Calculated properties

* amorphous In-Ga-Zn oxide (In:Ga:Zn = 10:1:1), O atom (neighbours Zn at 1.86 Å (which has 4 O), In at 2.08 Å (6 O), In at 2.14 Å (4 O); 2.7 Å from the defect) at an O vacancy (charge 0; the missing O was bonded to 2 In, 1 Ga and 1 Zn; nearest metals In at 1.4 Å, Ga at 1.7 Å, In at 2.5 Å, Zn at 2.6 Å and In at 3.5 Å), 1 eV broadening, energy scale calibrated to ZnO's measured peak: r²SCAN with a full core hole (remark: such values missed their lab check; a learned potential made the glass) O K-edge XANES onset energy at σ = 0.25 Mb 531.33 eV, O K-edge absorption centroid position in the 528–548 eV window 538.45 eV, 1st peak energy in O K-XANES (of 3 peaks) 533.0 eV, absorption peak position E_peak at the O K edge (peak 2 of 3) 535.2 eV, O K-edge XANES peak position (peak 3 of 3) 538.1 eV
* diffusion of the pair of substitutional Sb and a vacancy on Si sites along the Σ5 (310)[001] symmetric tilt grain boundary in fluorite NiSi2: RPBE (remark: not checked against measurements) defect segregation energy with respect to bulk NiSi₂ (negative = bound) -0.72 eV
* wurtzite AlN [P63mc], Ga on Al's site next to interstitial N, charge +1, spin 1, about Cs symmetry, nucleus: Al with 4 N at 1.85 to 1.90 Å, 1.9 Å from the atom with the most spin: DFT-HSE06 (remark: the isotropic part lacks core polarization) isotropic component of the aluminum-27 hyperfine interaction 21.3 MHz, ²⁷Al anisotropic hyperfine constant b (A∥ = a + 2b) 4.29 MHz
* SiClF₃ on Si-terminated HfSi(210) (b < c < a setting): detailed balance with unit sticking on rev-vdW-DF2 (remark: this method missed its lab check on binding energies) common logarithm of the desorption rate coefficient k_des in s⁻¹ at 200 °C 11.9, common logarithm of the desorption rate coefficient k_des in s⁻¹ at 300 °C 12.5, common logarithm of the desorption rate coefficient k_des in s⁻¹ at 400 °C 12.9
* a single Ti adatom on Cu(111) under 3% of biaxial tension: r²SCAN+rVV10 (remark: not checked against measurements) lowest hopping diffusion barrier 0.013 eV
* gas-phase ion-pair dissociation e⁻ + HfCl₄(CO) → HfCl₃(CO)⁺ + Cl⁻ + e⁻: CCSD(T)//ωB97X-D3(BJ) (remark: not checked against measurements) thermochemical threshold Eth(0 K) 8.28 eV
* amorphous indium-gallium oxide (2:1 In:Ga), O atom (bonded to 1 In and 2 Ga; 3.65 Å from the defect) at an O vacancy holding one H (charge -1; as H on metal; the missing O was bonded to 1 In and 2 Ga; nearest metals Ga at 1.8 Å, Ga at 2.0 Å, In at 2.4 Å, Ga at 2.8 Å and In at 3.1 Å): DFT-r2SCAN (remark: such values missed their lab check; a learned potential made the glass; it may ionize in a larger cell; metals trap two of the electrons, and in HSE06 such forms are almost never as stable as charge +1) C_Q(¹⁷O) 6.53 MHz, asymmetry ηQ of the quadrupole coupling tensor 0.35
* reaction Al(N(CH3)2)(dmap)* → Al(dmap)* + N(CH3)2* on Al-terminated NiAl(100), dmap: 1-dimethylamino-2-propoxide: r²SCAN+rVV10//rev-vdW-DF2 (remark: the same calculation in rev-vdW-DF2 missed its lab check) barrier height from the adsorbed reactant to the transition state 0.84 eV